Relaxed structures from a DFT study of these cases:
- the sublimation Cu4(C6H14PSe2)4(s) → Cu4(C6H14PSe2)4(g) (C6H14PSe2 has SMILES CC(C)P(=[Se])([Se-])C(C)C); molecular crystal
- the sublimation 1/4 Cu4(C6H14PSe2)4(s) → CuC6H14PSe2(g) (C6H14PSe2 has SMILES CC(C)P(=[Se])([Se-])C(C)C); molecular crystal
- solid Cu4(C6H14PSe2)4 (C6H14PSe2 has SMILES CC(C)P(=[Se])([Se-])C(C)C); molecular crystal
- gaseous Cu4(C6H14PSe2)4 (C6H14PSe2 has SMILES CC(C)P(=[Se])([Se-])C(C)C)
- gaseous CuC6H14PSe2, the monomer of Cu4(C6H14PSe2)4 (C6H14PSe2 has SMILES CC(C)P(=[Se])([Se-])C(C)C)

They can include metastable forms, forms that only their symmetry keeps from distorting, and reference structures, such as a clean host or a free molecule. Many lattices were held, and may come from another functional.

The crystal (Cu4(C6H14PSe2)4), relaxed in rev-vdW-DF2 with the lattice free:
{"group": "P2_1/c", "cell": {"a": 12.812, "b": 17.518, "c": 22.434, "beta": 123.82}, "sites": [["C", "4e", 0.0472, 0.5796, 0.2331], ["C", "4e", 0.0519, 0.5101, 0.6433], ["C", "4e", 0.0568, 0.5258, 0.4259], ["C", "4e", 0.0948, 0.6037, 0.4127], ["C", "4e", 0.1228, 0.593, 0.2004], ["C", "4e", 0.1322, 0.7438, 0.0512], ["C", "4e", 0.166, 0.1965, 0.6372], ["C", "4e", 0.167, 0.6778, 0.1035], ["C", "4e", 0.1707, 0.6014, 0.0715], ["C", "4e", 0.2217, 0.5825, 0.8765], ["C", "4e", 0.2412, 0.0971, 0.734], ["C", "4e", 0.2598, 0.712, 0.9352], ["C", "4e", 0.2627, 0.6019, 0.259], ["C", "4e", 0.2744, 0.1704, 0.7116], ["C", "4e", 0.2878, 0.6599, 0.8911], ["C", "4e", 0.288, 0.5481, 0.5974], ["C", "4e", 0.3232, 0.5187, 0.5464], ["C", "4e", 0.3653, 0.1722, 0.2429], ["C", "4e", 0.3905, 0.071, 0.6017], ["C", "4e", 0.3966, 0.6165, 0.7946], ["C", "4e", 0.4087, 0.1019, 0.2912], ["C", "4e", 0.4472, 0.025, 0.0874], ["C", "4e", 0.4608, 0.1958, 0.2259], ["C", "4e", 0.473, 0.5866, 0.8717], ["Cu", "4e", 0.1348, 0.1935, 0.8525], ["Cu", "4e", 0.244, 0.2366, 0.9935], ["Cu", "4e", 0.2576, 0.1743, 0.4036], ["Cu", "4e", 0.381, 0.1896, 0.9446], ["H", "4e", 0.0094, 0.6378, 0.3771], ["H", "4e", 0.0269, 0.5332, 0.4634], ["H", "4e", 0.0276, 0.517, 0.6831], ["H", "4e", 0.0435, 0.732, 0.9994], ["H", "4e", 0.0536, 0.0714, 0.3079], ["H", "4e", 0.0579, 0.6282, 0.2673], ["H", "4e", 0.0768, 0.5859, 0.0247], ["H", "4e", 0.0776, 0.5666, 0.6337], ["H", "4e", 0.0835, 0.5281, 0.2673], ["H", "4e", 0.0835, 0.2122, 0.6382], ["H", "4e", 0.1072, 0.5442, 0.1651], ["H", "4e", 0.1203, 0.5925, 0.8515], ["H", "4e", 0.1211, 0.7024, 0.5724], ["H", "4e", 0.1345, 0.0278, 0.1666], ["H", "4e", 0.1383, 0.1493, 0.5986], ["H", "4e", 0.1448, 0.5979, 0.3858], ["H", "4e", 0.1539, 0.1039, 0.7324], ["H", "4e", 0.1546, 0.6362, 0.4626], ["H", "4e", 0.1572, 0.7191, 0.9069], ["H", "4e", 0.191, 0.2453, 0.6166], ["H", "4e", 0.1979, 0.579, 0.5697], ["H", "4e", 0.2052, 0.5541, 0.1103], ["H", "4e", 0.2072, 0.7488, 0.5416], ["H", "4e", 0.2265, 0.0513, 0.6964], ["H", "4e", 0.2311, 0.5464, 0.8395], ["H", "4e", 0.2344, 0.6063, 0.0531], ["H", "4e", 0.2553, 0.6885, 0.8395], ["H", "4e", 0.2584, 0.5501, 0.9266], ["H", "4e", 0.2605, 0.6897, 0.1527], ["H", "4e", 0.2746, 0.1591, 0.192], ["H", "4e", 0.2814, 0, 0.1268], ["H", "4e", 0.282, 0.6576, 0.2862], ["H", "4e", 0.2914, 0.5573, 0.2999], ["H", "4e", 0.2947, 0.6148, 0.7701], ["H", "4e", 0.2968, 0.6874, 0.9886], ["H", "4e", 0.3021, 0.731, 0.4428], ["H", "4e", 0.3167, 0.0795, 0.7886], ["H", "4e", 0.3222, 0.5967, 0.238], ["H", "4e", 0.3323, 0.567, 0.5178], ["H", "4e", 0.3373, 0.0831, 0.3009], ["H", "4e", 0.338, 0.0459, 0.5476], ["H", "4e", 0.3426, 0.1239, 0.6004], ["H", "4e", 0.3592, 0.1597, 0.7112], ["H", "4e", 0.3617, 0.5878, 0.6361], ["H", "4e", 0.3877, 0.0305, 0.6384], ["H", "4e", 0.4161, 0.5813, 0.7611], ["H", "4e", 0.4216, 0.6759, 0.7916], ["H", "4e", 0.4237, 0.239, 0.1832], ["H", "4e", 0.4253, 0.0549, 0.2647], ["H", "4e", 0.4318, 0.5326, 0.8752], ["H", "4e", 0.4392, 0.0759, 0.1135], ["H", "4e", 0.4528, 0.7182, 0.2258], ["H", "4e", 0.4779, 0.0434, 0.0525], ["H", "4e", 0.4799, 0.0128, 0.8708], ["H", "4e", 0.4859, 0.1458, 0.2067], ["H", "4e", 0.4966, 0.1134, 0.3435], ["P", "4e", 0.0644, 0.6756, 0.1381], ["P", "4e", 0.1934, 0.0402, 0.9747], ["P", "4e", 0.3275, 0.2463, 0.7805], ["P", "4e", 0.4597, 0.6493, 0.9342], ["Se", "4e", 0.0847, 0.7166, 0.6919], ["Se", "4e", 0.1327, 0.1441, 0.451], ["Se", "4e", 0.1468, 0.1346, 0.0196], ["Se", "4e", 0.1602, 0.2169, 0.2812], ["Se", "4e", 0.2484, 0.0768, 0.8987], ["Se", "4e", 0.4479, 0.0995, 0.4594], ["Se", "4e", 0.4692, 0.2318, 0.066], ["Se", "4e", 0.4895, 0.2078, 0.8836]]}

A free molecule (24 C, 4 Cu, 56 H, 4 P and 8 Se atoms), relaxed in rev-vdW-DF2:
96
pbc="F F F"
H 2.236 3.992 -1.456
H 1.117 4.684 -0.258
H 1.996 5.759 -1.385
H 1.533 5.668 -3.847
H 0.112 4.829 -4.504
H 1.536 3.893 -3.971
H -3.448 4.436 -4.255
H -2.079 5.36 -3.595
H -3.251 4.591 -2.49
H -3.424 1.973 -2.432
H -2.266 1.006 -3.387
H -3.522 1.966 -4.214
H -6.302 -1.351 2.022
H -6.039 -2.274 0.527
H -5.45 -0.594 0.655
H -3.572 -0.041 2.425
H -2.785 -1.392 3.291
H -4.472 -0.949 3.669
H -4.629 -5.563 -0.616
H -4.892 -4.674 0.9
H -3.277 -5.333 0.523
H -1.936 -4.326 -1.537
H -2.655 -2.966 -2.429
H -3.401 -4.584 -2.528
H 5.881 -1.879 -2.74
H 5.32 -3.247 -1.754
H 5.167 -1.578 -1.138
H 2.535 -0.527 -3.718
H 4.297 -0.394 -3.967
H 3.58 0.102 -2.412
H 0.734 -4.901 -0.514
H 1.714 -4.258 0.823
H 2.036 -5.898 0.198
H 3.089 -6.258 -2.011
H 3.644 -4.912 -3.031
H 1.898 -5.252 -2.876
H 4.191 1.268 5.523
H 3.127 2.686 5.384
H 4.134 2.187 3.997
H 3.665 -0.123 2.843
H 2.256 -1.085 3.369
H 3.661 -0.896 4.452
H -0.309 3.733 5.937
H 0.827 2.377 6.106
H -0.751 2.128 5.31
H -1.268 3.434 3.106
H 0.049 4.266 2.248
H -0.601 4.952 3.766
H -0.352 5.515 -2.136
H -1.284 3.091 -4.344
H -4.388 -3.006 2.272
H -4.69 -3.052 -1.009
H 3.638 -2.757 -3.553
H 3.741 -4.238 -0.612
H 1.762 0.581 5.161
H 1.572 3.852 4.218
Se 0.421 -2.51 -2.611
Se 2.375 2.414 1.36
Se -1.636 3.26 -0.099
Se -1.163 -3.183 1.345
Se 0.671 1.375 -2.386
Se -2.718 -0.427 -0.673
Se 2.491 -1.318 0.285
Se -0.443 0.373 2.775
C 1.49 4.785 -1.287
C 0.905 4.769 -3.746
C -2.707 4.47 -3.44
C -2.827 1.951 -3.358
C -5.585 -1.538 1.206
C -3.733 -1.042 2.857
C -4.17 -4.854 0.091
C -2.887 -3.876 -1.858
C 5.098 -2.208 -2.039
C 3.515 -0.633 -3.229
C 1.748 -4.873 -0.087
C 2.856 -5.23 -2.332
C 3.526 1.818 4.838
C 3.032 -0.383 3.707
C 0.085 2.834 5.436
C -0.343 4.017 3.243
C 0.363 4.691 -2.315
C -1.903 3.165 -3.431
C -4.256 -2.015 1.8
C -3.781 -3.573 -0.656
C 3.726 -2.053 -2.705
C 2.752 -4.325 -1.1
C 2.429 0.875 4.329
C 0.669 3.23 4.076
P -0.665 3.162 -2.04
P -2.975 -2.346 0.488
P 2.333 -2.578 -1.583
P 1.306 1.756 3.133
Cu -0.455 -0.545 -1.468
Cu 1.428 0.787 -0.186
Cu -1.2 0.96 0.575
Cu 0.228 -1.201 1.08

A free molecule (6 C, 1 Cu, 14 H, 1 P and 2 Se atoms), relaxed in rev-vdW-DF2:
24
pbc="F F F"
H -1.949 2.463 0.742
H -2.083 0.961 -0.198
H -1.076 2.306 -0.803
H 1.066 2.997 0.543
H 1.578 2 1.933
H 0.116 3.018 2.054
H -1.729 -2.724 0.049
H -1.669 -1.228 1.005
H -0.331 -2.406 1.105
H 1.145 -2.84 -1.018
H 0.903 -1.823 -2.467
H -0.328 -3.033 -2.009
H -0.495 0.618 1.722
H -1.067 -0.729 -1.386
Cu 3.089 0.22 -0.664
Se 2.356 -0.909 1.184
Se 1.519 1.184 -2.017
C -1.391 1.762 0.101
C 0.707 2.379 1.38
C -1.059 -1.936 0.425
C 0.395 -2.3 -1.617
C -0.172 1.238 0.865
C -0.342 -1.274 -0.755
P 0.816 0.058 -0.175
